## CsHg5Cl11 (space group C2/m, #12)
r2SCAN+rVV10 results
DOS effective mass m*_DOS (holes): 6.4 m₀
valence band effective density of states N_v at room temperature: 4e+20 cm^-3
energy separation between the two highest valence bands: 0.01 eV

## Mg2Au6Al (space group P42/mnm)
r2SCAN results
resistivity × MFP, worst axis: 18.3 ×10⁻¹⁶ Ω m²

## NaRu(PO4)2 (space group R-3)
r2SCAN results
formation energy relative to the convex hull: 53 meV/atom
crystal binding energy relative to isolated atoms: 4.99 eV atom⁻¹
ρ_calc: 3.43 g cm⁻³

## Mg6Ni16As7 (space group Fm-3m, #225)
r2SCAN results
ε″ (interband, 0.5 eV): 101
ε″ (interband, 0.75 eV): 47
ε″ (interband, 1 eV): 32
ε″ (interband, 1.25 eV): 24
ε″ (interband, 1.5 eV): 16
ε″ (interband, 2 eV): 16

## LaZn2Si2 (space group I4/mmm)
r2SCAN results
C_abs/V of a small sphere in water (400–700 nm): 13 μm²/μm³
C_abs/V of a small sphere in water (700–1350 nm): 4.4 μm²/μm³

## Pt3Ga2Sn (space group P21/m, #11)
r2SCAN results
spectral extent of optical hyperbolicity: 0.00 eV
average interband contribution to Im(ε) in the 800–2500 nm range: 37

## Pd2Pt3 (space group I4/mmm, #139)
r2SCAN results
normalized volume derivative of the magnetic moment, (V/M)(dM/dV): 7.71
modulus of hydrostatic compression: 227 GPa

## CaInCr2O8 (space group I-4m2, #119)
r2SCAN+U results
calcium electric field gradient (V_zz): 2.64 ×10²¹ V/m²
Ca-site field-gradient asymmetry parameter: 0.00
absolute value of the nuclear quadrupole coupling constant of calcium: 2.61 MHz
highest pure quadrupole resonance frequency of calcium: 0.559 MHz
indium electric field gradient (V_zz): -4.46 ×10²¹ V/m²
In-site field-gradient asymmetry parameter: 0.00

## TlCu(SO4)2 (space group P-3, #147)
r2SCAN shifted to the HSE06 gap results
calculated absorption edge offset above E_g: 0.09 eV
photon energy at which the direct absorption coefficient reaches 10 μm⁻¹: 1.40 eV
direct-transition absorption coefficient α(589 nm): 37 per μm
ideal solar cell efficiency for a 0.5 μm thick absorber with direct absorption only: 30.0 %

## CaScPt2Ga (space group I-4m2, #119)
r2SCAN results
number of 3d electrons per scandium atom in filled states: 1.8
DOS-weighted average of E − E_F over occupied Sc 3d states: -2.78 eV
number of 5d electrons per platinum atom in filled states: 9.1
DOS-weighted average of E − E_F over occupied Pt 5d states: -3.65 eV
number of 4s electrons per gallium atom in filled states: 1.3
DOS-weighted average of E − E_F over occupied Ga 4s states: -6.76 eV

## SrMgGaGe2 (space group I-4m2, #119)
r2SCAN results
average Bader volume of Sr: 19.9 Å3
average Bader volume of Mg: 6.6 Å3
average Bader volume of Ga: 23.1 Å3
average Bader volume of Ge: 31.1 Å3

## NaAcNbN3 (space group C2/c, #15)
r2SCAN results
effective hole mass 10° away from the [10−1] direction: 0.54 m₀
effective hole mass 9° away from the [101] direction: 1.4 m₀
m*_h,b: 4.7 m₀